First-principles data

crystal, space group, system, functional, electron effective mass m* [m₀]
CuI, P3m1, "two-dimensional structure, 1L", DFT (LDA), 0.30
ordered MoS1.5Se0.5, Pm, "two-dimensional structure, 1L", DFT (LDA), 0.53